Calculated properties

V monomer on Al(100) | PBEsol (remark: the same calculation in r2SCAN+rVV10 missed its lab check on metal adatoms) | adatom adsorption energy E_ads (gas-phase atom as zero, negative if bound) -3.942 eV
amorphous In-Ga-O with In:Ga = 1:5, Ga atom (bonded to 4 O; 3.09 Å from the defect) at interstitial H (charge -1; as a hydroxyl; nearest metals Ga at 2.6 Å, Ga at 2.6 Å, Ga at 2.8 Å, Ga at 2.8 Å and In at 3.0 Å) | LAK on r²SCAN geometries (remark: such values missed their lab check; a learned potential made the glass; the structure isn't a minimum in HSE06; metals trap two of the electrons, and in HSE06 such forms are almost never as stable as charge +1; includes a lasting rearrangement of the glass) | ⁷¹Ga quadrupole coupling constant (C_Q) 14.0 MHz
MoSi2 (I4/mmm, #139), vacancy-mediated migration of Be, at a Si lattice site with a paired Si vacancy, rich limits bounded by the pure elements or by spontaneously forming vacancies, no competing compounds included | RPBE on r²SCAN geometries (remark: the same calculation in r2SCAN missed its lab check; may not be converged with the cell's size; diffusion in real samples may be far faster) | activation energy of diffusion with equilibrium vacancies, Mo-rich 2.42 eV | activation energy of diffusion with equilibrium vacancies, Si-rich 3.11 eV
a-HfAl2O5, reaction Al-O + HCl → Al-Cl + H-O of one molecule with one Al-O bond, search over bonds of this kind, lowest result | r²SCAN+rVV10 (remark: this method missed its lab check on reaction energies; a learned potential made the glass; the search is unsure in glasses with a metal; includes a lasting rearrangement of the glass) | E(product) − E(empty glass) − E(free molecule) -0.41 eV
gaseous Mo(C2H4)(CO)4, name: tetracarbonyl(ethylene)molybdenum | G0W0@ωB97X-D3(BJ)//ωB97X-D3(BJ) (remark: not checked against measurements) | vertical ionization energy from occupied level 19 (counted from the HOMO, degenerate levels as one) 34.4 eV
amorphous Ga2O3, O atom (bonded to 3 Ga; 1.91 Å from the defect) at interstitial H (charge +1; as a hydroxyl; nearest metals Ga at 2.5 Å, Ga at 2.5 Å, Ga at 2.6 Å, Ga at 2.8 Å and Ga at 2.8 Å) | HSE06 on r²SCAN geometries (remark: such values missed their lab check; a learned potential made the glass) | NQCC C_Q for ¹⁷O 5.41 MHz
ZrHfO4 (Pc, #7), N–La defect pair (N_O–La_Hf), polar ortho. phase, Hf and Zr (001) planes stacked alternately, O site of coordination number 4, net charge +2, C1 defect symmetry | RPBE at r²SCAN's lattice | mean N–O distance (defect N to 2 O neighbours) 1.451 angstrom
ferroelectric Pca2_1 Hf0.5Zr0.5O2(001) film sandwiched between O-terminated RuO2(100) electrodes under short-circuit conditions, 8 cation planes thick, ordered alloy, rutile RuO2 strained to fit the film, abrupt single-domain model, polarization counted from cubic fluorite, with 1 O removed for each outermost cation at its top interface, polarized away from the top interface | r²SCAN+rVV10 (remark: not checked against measurements; an electrode reconstructed; an energy is sensitive to spin; the reference film became distorted at an interface; includes any change in the interface's reconstruction) | uncorrected oxygen removal energy at the stoichiometric interface with respect to O2 at 0 K 2.75 eV per O removed
interstitial Si near the interface of HfO2/SiO2 on Si(001), 2.5 Å into the amorphous HfO2 from interface 2, the first interface of SiO2 with HfO2, bonded to 1 Hf + 3 O at charge +2, bonded to 1 Hf + 3 O at charge 0 | HSE06 (remark: one site in one model; a metastable level; not converged with the cell's size; this method missed its lab check; includes rebonding) | mass-weighted displacement ΔQ between charge states +1 and 0 14.8 amu^½ Å
wurtzite GaN, Ru in an interstitial position, charge +1, spin 1/2, about Cs symmetry, nucleus: Ga with 4 N at 1.84 to 2.14 Å and 1 Ru at 2.28 Å, 2.28 Å from the atom with the most spin, mean of 2 alike | PBEsol on HSE06 geometries (remark: this charge is never the stable one; the isotropic part lacks core polarization) | Fermi contact term for ⁶⁹Ga 25.6 MHz | b(⁶⁹Ga) (axial hf term, A∥ = a + 2b) 2.57 MHz
thermal ALD of HfSi on Si-terminated HfSi(210) (axes b < c < a) from HfI4, then SiHCl3, then H2, doses: 10 Pa for 2 s then 100 Pa for 10 s then 100 Pa for 10 s, with 5 s purges | a mean-field microkinetic model on rev-vdW-DF2 (worse than guessing on published processes) (remark: this model missed its lab check; some by-products' volatility is assumed; rests on which adsorbates are assumed to crowd each other) | ALD window lower temperature limit, 50–400 °C scan 350 °C | highest temperature of the ALD window, scanned from 50 to 400 °C 400 °C
Ga dangling bond (backed by two As and one O) with Ge in place of the Ga near the interface of Al2O3 on cation-terminated In0.5Ga0.5As(001), depth 0.3 Å in In0.5Ga0.5As from interface 2, between its lower cation-terminated (001) face and Al2O3 | HSE06 (remark: one site in one model; this method missed its lab check) | isotropic part of the 73Ge hyperfine tensor at the atom with the largest spin, charge state -1 -47.2 MHz